Al2Se5 (I4/m, no. 87) was studied in PBEsol, where its heat of formation equals -0.6 eV atom⁻¹.
Ir3Si (I4/mcm, no. 140) was studied in PBEsol, where its heat of formation equals -0.4 eV atom⁻¹. In the lab, it shows a formation enthalpy of -36.7 kcal/mol, or -0.398 eV/atom (298 K).
Within RPA@r²SCAN, TaVMo2 (C2/m, no. 12) is found to have a heat of formation of -0.1 eV atom⁻¹.
Within OFR2, MgZnS2 (I-42d) is found to have a heat of formation of -1.2 eV atom⁻¹.
Within PET-OMAD-S (machine-learned potential), In2BiSbS6 (Pmn21, no. 31) is found to have a heat of formation of -0.5 eV atom⁻¹.
Within PET-OMAD-S (machine-learned potential), Cu2CdSiS2Te2 (Fmm2, no. 42) is found to have a heat of formation of -0.3 eV atom⁻¹.
Ti3MoSi2 (Cmmm, no. 65) was studied in PBEsol, where its heat of formation equals -0.6 eV atom⁻¹.
Within PET-MAD-S 1.6 (machine-learned potential), Be2Zn2Se3Te (R3m, no. 160) is found to have a heat of formation of -0.7 eV atom⁻¹.
Within MACE-MPA-0 (machine-learned potential), Pd4SiGe (Imma) is found to have a heat of formation of -0.5 eV atom⁻¹.
HfPd2 (P6/mmm, no. 191) was studied in r2SCAN, where its heat of formation equals -0.5 eV atom⁻¹.
Ag2HgSiTe2Se2 (Pc, no. 7) was studied in MACE-MPA-0 (machine-learned potential), where its heat of formation equals -0.2 eV atom⁻¹.
Within OFR2, Ti6Ga2As (P-62m, no. 189) is found to have a heat of formation of -0.6 eV atom⁻¹.